First-principles data

According to r2SCAN + T-matrix and Boltzmann transport, interstitial H in ZnInGaO4 (space group R3m) (ordered model, charge +1, no free-carrier scattering, 1e20 defects/cm³) (remark: this method missed its lab check on dopants that give free carriers; the defect's scattering is probably a little low; the real, disordered material conducts heat much less well; rough, as an atom is too loosely held to be harmonic) has a mean phonon scattering rate at 0.5 THz due solely to defect-induced IFC changes of 0.078 ns⁻¹, a mean phonon scattering rate at 1 THz due solely to defect-induced IFC changes of 1.2 ns⁻¹, a mean phonon scattering rate at 1.5 THz due solely to defect-induced IFC changes of 9.8 ns⁻¹, a mean phonon scattering rate at 2 THz due solely to defect-induced IFC changes of 56 ns⁻¹, a mean phonon scattering rate at 3 THz due solely to defect-induced IFC changes of 73 ns⁻¹ and a mean phonon scattering rate at 4 THz due solely to defect-induced IFC changes of 61 ns⁻¹. At the RPBE//rev-vdW-DF2 level, the reaction CuO(dmap)* → Cu(dmap)* + O* on Cu(111) (dmap: 1-dimethylamino-2-propoxide) (remark: this method puts whole depositions too far uphill) shows a ΔE_rxn (species adsorbed separately) of 0.10 eV. According to HSE06, a Si dangling bond (back-bonded to one Ge, one O and one Si) with added F near the interface between HfO2/SiO2 and Si0.75Ge0.25(001) strained to the Si lattice (0.6 Å from interface 1 into the Si0.75Ge0.25, whose upper (001) face abuts SiO2) (remark: one site in one model; the site was built around H, so may be tight; a lower structure may be missing; not checked against measurements) has a binding energy of F relative to a free F atom (positive if bound), charge state 0 before and after binding of 5.95 eV, an E_bind(F) (relative to the isolated atom, εF at the VBM of Si0.75Ge0.25, positive if exothermic) of 5.69 eV, a binding energy relative to an isolated F atom with the Fermi level at midgap of Si0.75Ge0.25 (positive = bound) of 5.95 eV and a binding energy relative to an isolated F atom with the Fermi level at the conduction band minimum of Si0.75Ge0.25 (positive = bound) of 5.95 eV. According to r2SCAN+rVV10//rev-vdW-DF2, the elementary step *CH3C(O)2CHC(CH3)O → *acac + *O over Ir(111) (acac: acetylacetonate) (remark: the same calculation in rev-vdW-DF2 missed its lab check) has a reaction barrier measured from the adsorbed reactant of 0.83 eV. At the optB88-vdW//rev-vdW-DF2 level, the reaction C2* → 2 C* on Si/Ti-terminated C54-TiSi2(131) (axes a < b < c) (remark: not checked against measurements; the surface itself rearranges) shows a ΔE_rxn (species adsorbed separately) of 0.44 eV. According to r2SCAN+rVV10, a free-standing ZrO2 slab (parent phase: monoclinic P21/c, orientation: (100), cation layers: 6) (added O coverage of 2 per 28 Å² on each face, bound as peroxide) (remark: not checked against measurements) has a mean cation–O bond length for 4-coordinate O at the surface of 2.20 Å, an avg. Bader charge of surface O (CN = 4) of -1.36 e, a mean bond length of peroxide O bound to 1 cation (at the surface) of 1.97 Å, a mean Bader charge of peroxide O bound to 1 cation (at the surface) of -0.58 e, a mean bond length of peroxide O bound to 2 cations (at the surface) of 2.16 Å and a mean Bader charge of peroxide O bound to 2 cations (at the surface) of -0.65 e. At the HSE06 level, wurtzite AlN with 16.7% Li and 16.7% P on the cation sublattice (stress-free, Al32Li8P8N48 SQS supercell, one configuration) (remark: the same calculation in r2SCAN+rVV10 missed its lab check) shows a kt² of 9.4 %. At the RPBE level, Ta (space group Im-3m) (under a constant hydrostatic pressure of 8 GPa, in tension along [100], other stresses relaxed, stress and strain counted from the hydrostatic state) shows a tensile Cauchy stress σ at a strain of 1% of 1.48 GPa, a tensile Cauchy stress σ at a strain of 2.5% of 3.69 GPa, a tensile Cauchy stress σ at a strain of 5% of 6.97 GPa, a tensile Cauchy stress σ at a strain of 7.5% of 9.44 GPa, a tensile Cauchy stress σ at a strain of 10% of 11.6 GPa and a tensile Cauchy stress σ at a strain of 12.5% of 13.3 GPa.